Simulation summary

[PBE0-D3(BJ) on r2SCAN+rVV10 geometries] amorphous In2O3, reaction In-O + NH3 → In-NH2 + H-O of one molecule with one In-O bond, at one 2.16 Å bond picked as typical, with the attacked In bonded to 6 O, and the leaving O to 4 In at angles of 100°, 110° and 127° to the bond (remark: the same calculation in r2SCAN+rVV10 missed its lab check on reaction energies; a learned potential made the glass; other bonds change too; the search is unsure in glasses with a metal): reaction energy (from the free gas and the empty glass, negative if favourable) = 1.52 eV
[DD-PBE0 on HSE06 geometries] wurtzite GaN (space group P63mc), Cd on Ga's site next to Cd on Ga's site, charge +1, spin 3/2, about C1 symmetry, nucleus: Ga with 4 N at 1.94 Å, 5.18 Å from the atom with the most spin: quadrupole coupling eQVzz/h of ⁶⁹Ga = 9.78 MHz, net spin on the atom (in its Voronoi cell) = -0.004 electrons